Computed values

a-InGaO (In:Ga = 3:1), In atom (bonded to 5 O and 1 H; to 6 O without the defect; 2.25 Å from the defect) at an O vacancy holding two H (charge +2; as one H on metal and a hydroxyl; the missing O was bonded to 3 In; nearest metals In at 1.8 Å, In at 2.2 Å, In at 2.3 Å, In at 3.7 Å and In at 3.7 Å) | HSE06 on r²SCAN geometries (remark: such values missed their lab check, which had only other elements; a learned potential made the glass; the sign means little, as η is near 1) | quadrupole coupling C_Q of ¹¹⁵In: -150 MHz
bare Ru(0001), reaction PhCOOH → C7H5O2* + H* (by C-H scission; PhCOOH = benzoic acid), 1.01 nm² cell, gas at 10 Pa | transition-state theory on optB88-vdW//r²SCAN+rVV10 (remark: r2SCAN+rVV10 missed its lab check on sticking probabilities; assumes that the H is carried off; with estimated vibrations) | log10 of the net rate per site in s⁻¹, ignoring competing reactions (150 °C): 3.8 | log10 of the net rate per site in s⁻¹, ignoring competing reactions (250 °C): 4.3 | log10 of the net rate per site in s⁻¹, ignoring competing reactions (350 °C): 4.3 | log10 of the net rate per site in s⁻¹, ignoring competing reactions (450 °C): 4.2
nickel monosilicide (No. 62), iron replacing nickel (Fe_Ni), chemical potentials bounded by the elemental phases or spontaneous vacancy formation, competing compounds not considered | PBEsol on r²SCAN geometries (remark: not checked against measurements) | solution energy (Ni-rich, Fe from bulk Fe): 0.04 eV | solution energy (Si-rich, Fe from bulk Fe): -1.14 eV
clean Cu(111) surface, reaction [C2F3O2]* + HfCl4 → Cl* + [C2F3O2]HfCl3* at a full inhibitor layer of CF3COOH (bound by CF3COOH → C2O2F3* + ½ H2; 6.1 per nm²), in-plane cell area 1.48 nm² | r²SCAN+rVV10 (remark: not checked against measurements; a chelated product may be lower) | reaction energy (from the separated reactants to the adsorbed products): -0.42 eV